DFT results

At the HSE06 level, an O vacancy with 2 added F atoms near the amorphous Al2O3/bixbyite In2O3(001) interface (1.9 Å into the amorphous Al2O3 from interface 1) (remark: one site in one model; includes a wider rearrangement of the stack; a lower structure may be missing; not checked against measurements) shows a binding energy (positive if bound) relative to 2 separate atoms of interstitial F 5.2 Å into the amorphous Al2O3 (Fermi level at the VBM of bixbyite In2O3) of -1.52 eV, a binding energy (positive if bound) relative to 2 separate atoms of interstitial F 5.2 Å into the amorphous Al2O3 (Fermi level at mid-gap of bixbyite In2O3) of 1.19 eV and a binding energy (positive if bound) relative to 2 separate atoms of interstitial F 5.2 Å into the amorphous Al2O3 (Fermi level at the CBM of bixbyite In2O3) of 1.19 eV.